With DFT (r2SCAN), we obtain for BaSi(BO3)2 (R-3, rhombohedral) (at T = 600 K) a cubic forces at classical thermal displacements percent of harmonic of 17, a four phonon percent of heat carrying phonons scattering of 15 and a tunnelling percent of conductivity of 14.